PBEsol0 gives F6GeLiRb in P312 a calculated minimum direct energy gap of 9.444 eV and a 50th-percentile optical transition energy of 19.40 eV.

r²SCAN gives palladium lead fluoride (PdPbF6) in R-3m a calculated minimum direct energy gap of 2.139 eV.